Computed values

ordered BaHf₀.₅Zr₀.₅SiO₅ [P1̄, triclinic] / N12-SX (remark: doubtful: it includes the strain energy of another functional's geometry) / mixing enthalpy with respect to C2/c BaHfSiO₅ and C2/c BaZrSiO₅: -0.093 meV atom⁻¹